Simulation summary

formula  space group  case  theory  remark  result
Se2SnZn  P-6m2, No. 187  fixed SnZnS2 cell  rev-vdW-DF2  -  calculated band gap 0.0 eV
ordered In0.75Ga0.25Te0.5Se0.5  -  atomically thin sheet, uniaxial strain εyy = -2%, y in-plane and ⊥ shortest lattice vector  PBEsol  doubtful  harmonic mean of the directional hole effective masses 0.238 m_0
CdNb2Se6  P42/mnm  -  PBE  -  crystal density 5.458 g/cm3; mean NN distance 2.547 Å; cell length a 6.443 Å; lattice parameter c 11.32 Å; average distance from the Cd site to its 6 nearest neighbors 2.853 Å
scheelite-type IKO4  -  -  MACE-MPA-0 (machine-learned potential)  -  lowest zone-center optical phonon frequency (negative if imaginary) 66.85 cm-1